Computed values

When TiSi5N8 (I-4) is calculated with LDA (remark: doubtful), the average electron effective mass is 3.22 m0.

We ran PBEsol0 on B3 aluminium phosphide (+2.4% (110) biaxial strain, out-of-plane dimension fixed) and found that its theoretical Eg^dir is 4.012 eV. When unstrained AlP (F-43m) is measured, the smallest direct gap is 3.55 eV (300 K).